Simulation summary

compound	system	method	remark	ionisation energy from the bulk band edge (face with the higher vacuum level) [eV]	ionization energy (IE) from the bulk VBM to the lower of the two faces' vacuum levels [eV]
isolated slab with 10 metal-atom layers built from bulk P21/c Hf0.5Zr0.5O2 in the (-111) orientation	alternating Hf and Zr planes, bare surfaces	r2SCAN+rVV10	the same calculation in HSE06 missed its lab check; the k-mesh can miss a band edge	7.25	7.20